We ran r²SCAN on an O atom (bonded to 3 In and 1 Ga; 3.23 Å from the defect) at an O vacancy (charge 0; the missing O was bonded to 2 In and 2 Ga; nearest metals Ga at 1.6 Å, In at 2.1 Å, Ga at 2.2 Å, In at 2.4 Å and Ga at 3.4 Å) in amorphous indium-gallium oxide (2:1 In:Ga) (remark: such values missed their lab check; a learned potential made the glass; the structure isn't a minimum in HSE06) and found that its electric quadrupole coupling constant C_Q of the O-17 nucleus is 3.16 MHz and its asymmetry parameter η of the electric field gradient tensor is 0.76. We ran r²SCAN on HSE06 geometries on Be on Ga's site next to Ca on Ga's site in wurtzite GaN (space group P63mc) (charge -1, spin 1/2, about C1 symmetry, nucleus: Ga with 4 N at 1.94 to 1.96 Å, 4.46 Å from the atom with the most spin) (remark: the sign means little, as η is near 1) and found that its CQ(⁶⁹Ga) is -3.26 MHz. When an N dangling bond (backed by three Al) with Se in place of the N near the interface of Al2O3 on Al0.25Ga0.75N(0001) (1.3 Å into the Al0.25Ga0.75N from interface 2, the N face, (000-1), of Al0.25Ga0.75N against Al2O3) is calculated with r²SCAN (remark: one site in one model; shallow levels aren't counted; the carrier is trapped on other atoms nearby), the stable charge state at the VBM of Al₀.₂₅Ga₀.₇₅N is 1 e and the q (EF at Al₀.₂₅Ga₀.₇₅N CBM) is 0.00 e. We ran rev-vdW-DF2 on the reaction HfCp2Cl* → HfCp2* + Cl* on Hf/N-terminated HfN(100) (remark: this method puts whole depositions too far uphill) and found that its energy change of the surface reaction, each species adsorbed on its own is 0.11 eV. We ran ωB97M-V/SMD//B3LYP-D4 with 12 explicit outer waters on the aqueous equilibrium [MoO3(OH)]⁻ + C6H6O3 ⇌ [MoO3(C6H5O3)(H2O)]⁻ (ligand, in any protonation state: maltolate) (remark: not checked against measurements, and ωB97M-V/SMD's mean absolute error on binding constants is 2.5 log units) and found that its logarithmic equilibrium constant log K at 25 °C is 3.3 and its standard Gibbs energy of reaction (ΔrG°) at 25 °C is -18.9 kJ/mol. When an O atom (bonded to 4 In; 2.47 Å from the defect) at interstitial H (charge -1; as a hydroxyl; nearest metals Zn at 2.4 Å, In at 2.5 Å, Zn at 2.8 Å, Zn at 2.8 Å and Zn at 2.9 Å) in amorphous indium-zinc oxide (2:1 In:Zn) is calculated with r²SCAN (remark: such values missed their lab check; a learned potential made the glass; it may ionize in a larger cell; metals trap two of the electrons, and in HSE06 such forms are almost never as stable as charge +1; includes a lasting rearrangement of the glass), the electric quadrupole coupling constant C_Q of the O-17 nucleus is 3.20 MHz and the asymmetry parameter η of the electric field gradient tensor is 0.43. We ran HSE06 on r²SCAN geometries on an O atom (bonded to 3 Ga; 2.20 Å from the defect) at an O vacancy holding two H (charge 0; as two H on metals; the missing O was bonded to 3 Ga; nearest metals Ga at 1.6 Å, Ga at 2.0 Å, Ga at 2.1 Å, Ga at 3.0 Å and Ga at 3.6 Å) in Ga₂O₃ (amorphous) (remark: such values missed their lab check; a learned potential made the glass) and found that its electric quadrupole coupling constant C_Q of the O-17 nucleus is 6.26 MHz. We ran r²SCAN on boron trapped by the nickel vacancy in Ni₂Al₃ (space group No. 164) (B next to 8 Al and 3 Ni) and found that its QTAIM atomic charge q(B) is -2.06 e and its Bader atomic volume of boron is 18.7 Å^3. We ran HSE06-D3(BJ)//r²SCAN+rVV10 on the etch step (*O)SiF3 + Cl2(g) → *OCl + SiClF3(g) (Cl2 breaking the last Si-O back bond; once the site has reacted with 3 HF) on bare α-quartz SiO2(0001), closed by siloxane bridges (1.44 nm² cell) (remark: not checked against measurements) and found that its adsorption energy ΔE_ads of the unreacted species (more negative = more strongly bound) is -0.25 eV, its energy of reaction for infinitely separated reactants and products is 1.39 eV, its energy of the adsorbed products relative to the separated reactants is 1.14 eV and its energy required to desorb the volatile reaction product is 0.25 eV. We ran r²SCAN on HfO₂ in the antipolar Pbca structure, dual-substituted on the cation sublattice with 6.25% Sr and 6.25% Mo (stress-free, one quasi-random Hf28Sr2Mo2O64 cell) (remark: not checked against measurements) and found that its energy difference from the polar Pca2_1 phase, E − E(Pca2_1) is -9.3 meV per formula unit. When an ordered alloy with C on 1 of 16 Ge sites in Ge (space group Fd-3m) (neutral Ge15C cell of symmetry F-43m, in shear on (111) along [11-2], other stresses relaxed) is calculated with HSE06 on r²SCAN geometries (remark: on a coarse k-mesh that may miss the band edges), the bandgap between the highest occupied and lowest unoccupied states at the maximum of the r2SCAN stress–strain curve (zero if the guest species contributes free carriers) is 0.00 eV. We ran r²SCAN on an O atom (bonded to 2 Ga and 1 Zn; 3.20 Å from the defect) at interstitial H (charge +1; as a hydroxyl; nearest metals Ga at 2.3 Å, Zn at 2.4 Å, Ga at 2.4 Å, Ga at 2.6 Å and Zn at 2.7 Å) in amorphous gallium-zinc oxide (1:2 Ga:Zn) (remark: not checked against measurements; a learned potential made the glass; without the cell's charged background, about 0.2 eV higher per unit of positive charge; with the core hole its sign may differ) and found that its O 1s XPS binding energy shift (initial-state approximation) referenced to the mean of all O sites in the defect-free film is 0.10 eV and its initial-state chemical shift of the O 1s XPS binding energy from the same atom's defect-free value is 0.27 eV. When IrCl(CO)* → IrCl* + CO* on I-precovered (4.9 nm⁻²) Al/Ir-terminated IrAl(110) (1.02 nm² cell) is calculated with harmonic transition-state theory on rev-vdW-DF2 (remark: this method missed its lab check on clean surfaces' barriers), the log10 of the forward rate constant in s⁻¹ at 200 °C is -5.1, the log10 of the forward rate constant in s⁻¹ at 300 °C is -1.9, the log10 of the forward rate constant in s⁻¹ at 400 °C is 0.3 and the base-10 logarithm of the per-site reverse rate constant in s⁻¹ at 300 °C and unit coverages is -4.2. We ran r²SCAN on a CuInP₂S₆-type monolayer of AgSbP₂Se₆ (relaxed from a polar start, dipole pointing down) (remark: the same calculation in r2SCAN+rVV10 missed its lab check; it has no polar well) and found that its vertical position of the mobile cation relative to the layer centre (positive up) is 0.001 Å. We ran PBEsol ΔSCF on r²SCAN+rVV10 geometries on a surface As atom (bonded to Ga and 2 In, and to Si of the adsorbate; 0.4 Å below the adsorbate-free surface's top heavy atom) beside reacted SiH2I2 (split into H2ISi (on As) and I (on In)) on bare (110) face of In₀.₅Ga₀.₅As (coverage 0.69 per nm²) (remark: its lab check passed, but had no case like this; the alloy is an ordered stand-in; other products may be lower) and found that its As 3d5/2 binding energy shift relative to the substrate peak is 0.47 eV. When a free-standing (011) film of 4 cation layers cut from polar orthorhombic (Pca21) HfO2 (polar axis c, with 1 × (OH⁻ added on the positive face and H⁺ added on the negative face) per 37 Å² cell) is calculated with r²SCAN on r²SCAN+rVV10 geometries (remark: not checked against measurements; the bare film is only metastable), the H₂O uptake energy of the bare film, normalised to the number of charge pairs placed on its faces (negative if favourable) is -3.398 eV. We ran HSE06 on a substitutional nickel impurity at the bismuth site (Ni_Bi) in rhombohedral Bi₂Te₃ and found that its d_min(Ni–Te), q = -1 is 2.75 Å, its nickel displacement from the lattice site in the -1 charge state is 0.19 Å, its d_min(Ni–Te), q = -2 is 2.56 Å and its nickel displacement from the lattice site in the -2 charge state is 1.03 Å. When Mo/Pt(111) (single adatom, 1.5% biaxial compression) is calculated with PBEsol (remark: not checked against measurements), the hopping diffusion barrier E_hop along the lowest-barrier direction is 0.288 eV. When the aqueous cleavage of the Si-O bond of Si(OSiH3)(OH)2-OH (a cluster model of SiO2) by water (3 further explicit waters, in pure water, associative path) is calculated with ωB97M-V/SMD//B3LYP-D4 (remark: this method missed its lab check; in ωB97M-V/SMD it lies below a neighboring minimum, so is no barrier from that side), the Gibbs free energy of TS2 (2 H transfers) relative to the separated reactants at 25 °C is 82.3 kJ/mol and the ΔG(TS3, 2 H transfers) vs. separated reactants at 25 °C is 83.6 kJ/mol. We ran r²SCAN+rVV10 on Se (one atom) on suspended graphene with a 21.8° tilt boundary of pentagons and heptagons (where it lands) and found that its vertical distance from the central plane of the sheet is 2.18 Å, its Bader net charge Q_Se is 0.01 e, its m_Se within the PAW augmentation sphere is 0.00 μ_B, its distance from the guest Se to the nearest C atom in the sheet is 2.04 Å, its largest sheet-atom displacement is 0.76 Å and its total magnetization is 0.00 μ_B. We ran HSE06 on a zinc monovacancy (V_Zn) in zinc-blende ZnSe (space group No. 216) (net spin 0 μB at charge 0 and 1 μB at charge -1, in a metastable form at charge -1) (remark: such values missed their lab check) and found that its E(q = -1, Req of q = 0) − E(q = -1, Req of q = -1) is 1.92 eV. We ran RPBE on rescaled r²SCAN geometries on a freestanding 1.22-nm-thick (100)-oriented thin film of PtAl (space group No. 198) (10 atomic layers, both faces Al/Pt-terminated and cut 0.92 Å above the next Al/Pt layer, with 4.2 O atoms/nm² adsorbed in an ordered layer on the top face) (remark: this method missed its lab check on elements' work functions) and found that its work function Φ averaged over both faces is 4.73 eV. We ran HISS on V_O near the a-HfO₂/a-Al₂O₃ interface (5.0 Å into the amorphous Al2O3 from interface 1, at a site bonded to 3 Al) (remark: one site in one model; includes a wider rearrangement of the stack; a lower state of another sort isn't counted; not converged with the cell's size; an unsure charge correction; a lower structure may be missing; the same calculation in HSE06 missed its lab check) and found that its thermodynamic charge-state transition energy (+2/0) measured from the valence band top of amorphous HfO₂ is 4.26 eV. When the Cu-N pair (Cu on Ru's site and interstitial N) in Ru (space group P63/mmc) (96-site supercell, 2.02 Å apart, sharing 2 host neighbours, N beside 5 Ru) is calculated with PBEsol on rescaled r²SCAN geometries (remark: not checked against measurements), the binding energy Eb (positive values indicate an attractive interaction) is 0.297 eV.